Computed values

| formula | symmetry | case | theory | result |
|---|---|---|---|---|
| omega-phase titanium | - | Si_Ti (11-fold site), 1-in-36 replacement | r2SCAN meta-GGA | lattice constant a 4.556 Å; lattice constant c 2.817 Å; mean distance from the doped site to its 11 nearest neighbours 2.813 Å; change in volume per atom -0.772 % |
| ordered Mg0.4Cd0.6Te | Cm, #8 | Mn_Cd (site 1 of 3), 1-in-9 replacement | r2SCAN meta-GGA | lattice constant a 15.26 Å; lattice constant b 4.606 Å; lattice constant c 11.26 Å; mean distance from the doped site to its 4 nearest neighbours 2.748 Å; change in volume per atom -0.728 % |
| intermetallic NiYb | Pnma, #62 | - | DFT (PBEsol) | lattice constant a 7.226 Å; lattice constant b 3.888 Å; lattice constant c 5.403 Å; density 10.14 g/cm³; mean distance to the nearest neighbour 2.588 Å; shortest distance between two atoms 2.334 Å |
| intermetallic BaZn2Bi2 | P-3m1, #164 | In_Zn, 1-in-12 replacement | r2SCAN meta-GGA | lattice constant a 4.768 Å; lattice constant c 8.062 Å; mean distance from the doped site to its 4 nearest neighbours 2.957 Å; change in volume per atom 1.904 % |
| intermetallic CsKZnSn | P2_1/m, #11 | Ba_Cs, 1-in-8 replacement | DFT (PBEsol) | lattice constant a 6.446 Å; lattice constant b 6.213 Å; lattice constant c 7.654 Å; mean distance from the doped site to its 14 nearest neighbours 3.925 Å; change in volume per atom -2.654 % |
| intermetallic Sr2Zn3InAl4 | C222, #21 | - | r2SCAN meta-GGA | lattice constant a 6.161 Å; lattice constant b 6.171 Å; lattice constant c 11.34 Å |
| intermetallic Pd2In | C2/m, #12 | - | r2SCAN meta-GGA | lattice constant a 8.662 Å; lattice constant b 4.132 Å; lattice constant c 5.671 Å |
| cadmium tin oxide CdSnO2 | Pm, #6 | - | r2SCAN+rVV10 | lattice constant a 6.537 Å; lattice constant b 3.361 Å; lattice constant c 9.523 Å |